DFT results

crystal & space group & case & functional & result & observed \\
\hline
rock-salt AlN & - & In substituting for Al, on 1 of 16 sublattice sites & PBE+D2 & calculated widest gap near the Fermi level 4.162 eV; calculated gap between filled and empty levels 4.162 eV & AlN (phase not stated): band gap = 6.0 eV (gate dielectric) \\
AsGa₅P₃Sb & Cm, #8 & neutral P monovacancy (site 3 of 3), 30-atom supercell, elemental reference states & GGA-PBEsol & defect formation energy 2.97 eV & - \\
Mo₂TaW₅ & Pm, #6 & neutral W monovacancy (next to 1 Mo, 1 Ta and 6 W), supercell of 32 atoms & r2SCAN meta-GGA & density of states within about 0.4 eV of the Fermi level 0.492 states/eV per atom & - \\
ReSb₄ & P1̄, #2 & - & GGA-PBEsol & energy of formation 0.20 eV/atom & - \\